| Compound | Space group | Case | Functional | Result |
|---|---|---|---|---|
| scandium indium oxide (Sc4In2O9) | P-3c1, No. 165 | - | r2SCAN | density 5.08 g cm⁻³; decomposition energy (negative if stable) 45 meV/atom; E_coh per atom 6.24 eV per atom |
| BaMg3GeAs | C2/m, No. 12 | no spin | r2SCAN | density 3.78 g cm⁻³; E_coh per atom 2.93 eV per atom; DOS(EF) 0.189 per eV per atom |
| pyrochlore Y2Hf2O7 | Fd-3m | - | r2SCAN | density 7.51 g cm⁻³; decomposition energy (negative if stable) 34 meV/atom; E_coh per atom 7.55 eV per atom |
| CaCd2 intermetallic | Imma, No. 74 | - | r2SCAN | density 5.62 g cm⁻³; decomposition energy (negative if stable) -41 meV/atom; E_coh per atom 1.78 eV per atom; DOS(EF) 0.56 per eV per atom |
| La8Ge5S | I-4, No. 82 | - | r2SCAN | density 6.21 g cm⁻³; decomposition energy (negative if stable) 39 meV/atom; E_coh per atom 4.97 eV per atom; DOS(EF) 0.70 per eV per atom |
| Ti5CN4 | R-3m, No. 166 | - | r2SCAN | density 5.31 g cm⁻³; decomposition energy (negative if stable) 11 meV/atom; E_coh per atom 6.78 eV per atom; DOS(EF) 0.39 per eV per atom |
| calcium yttrium oxide (Ca2YO3) | Immm, No. 71 | - | r2SCAN | density 4.39 g cm⁻³; decomposition energy (negative if stable) 97 meV/atom; E_coh per atom 5.93 eV per atom; DOS(EF) 0.23 per eV per atom |
| orthorhombic ZnSnN2 | Pna21 | - | r2SCAN | density 6.54 g cm⁻³; decomposition energy (negative if stable) -71 meV/atom; E_coh per atom 3.67 eV per atom |